Computed values

When C–H bond cleavage in adsorbed cyclopentadienyl to give cyclo[CCHCHCHCH]* + H* on Ni/Si-terminated NiSi(111) is calculated with RPBE//rev-vdW-DF2, the activation energy from the adsorbed reactant is 1.78 eV. When a Hf atom (bonded to 4 I, and to 2 Si of the surface) of intact adsorbed HfI4 on pristine p(2×2)-reconstructed Si(100) with buckled dimers (coverage 0.85 per nm²) is calculated with HSE06 ΔSCF on r2SCAN+rVV10 geometries (remark: its lab check passed, but had no case like this; its calibration, in a metal, may not carry over; less sure, as electrons probably drifted into a level that the hole pulls down; less sure for a transition metal in a compound), the hafnium 4f7/2 ionisation energy referred to the adsorbate-free surface's vacuum level after calibration against a single measured line is 20.94 eV. We ran r2SCAN + T-matrix and Boltzmann transport on interstitial F in MgO (Fm-3m) (charge -1, no free-carrier scattering) (remark: this method missed its lab check on dopants that give free carriers; the defect's scattering is probably a little low; may not be converged in the phonon mesh) and found that its phonon thermal conductivity at room temperature and a defect density of 1 × 10¹⁷ cm⁻³ is 53.7 W m⁻¹ K⁻¹, its κph (T = 300 K, n_def = 1 × 10¹⁸ cm⁻³) is 53.2 W m⁻¹ K⁻¹, its kL (300 K, defect conc. 1e19 cm⁻³) is 49.7 W m⁻¹ K⁻¹, its lattice thermal conductivity at room temperature for a defect concentration of 1 × 10²⁰ cm⁻³ is 35.4 W m⁻¹ K⁻¹ and its phononic thermal conductivity at room temperature with 1 × 10²¹ defects per cubic centimetre is 15.3 W m⁻¹ K⁻¹. We ran CCSD(T)//ωB97X-D3(BJ) on the gas-phase dissociative electron attachment e⁻ + Ta(NtBu)H → Ta(NtBu)⁻ + H (remark: not checked against measurements; a ground state's spin is unsure; lacks the spin-orbit correction; spin-contaminated) and found that its thermodynamic energy threshold E_thr at 0 K is 1.95 eV.